Computed values

r2SCAN meta-GGA run on CaHg2 (space group P6/mmm) finished: G = 20 GPa, tensile modulus = 53 GPa
Boltzmann equation in PET-MAD, on a structure that the potential relaxed and DFT didn't run on La3InPo6 (space group Cmc21), temperature: 300 finished: coherence (tunnelling) conductivity normalised to total κL at 300 K (BTE, MLIP force constants) = 10.48 %, four-phonon scattering rate normalized to the total rate for heat-carrying phonons at 300 K (BTE with MLP force constants) = 8.4 %, κ-weighted median phonon MFP (MLIP, BTE, 300 K) = 49.0 nm, lattice contribution to the a-axis thermal conductivity at 300 K (MLFF + BTE) = 0.95 W/(m·K), MLIP-based phonon thermal conductivity in the b direction at 300 K from Boltzmann transport theory = 0.78 W/(m·K), lattice thermal conductivity along [001] at 300 K obtained by solving the BTE with MLIP force constants = 0.86 W/(m·K)